[HSE06] orthorhombic Ir2AsPO8 (space group Imm2): theoretical band gap = 1.2 eV
[MGGAC] trigonal ZrPt2Se6 (space group P-3m1), at 8 GPa: theoretical band gap = 0.0 eV
[HSE06] tetragonal W2IrCu (space group I4/mmm): theoretical band gap = 0.0 eV
[OFR2] MgSnTe2 (space group R-3m), at 1 GPa: theoretical band gap = 0.0 eV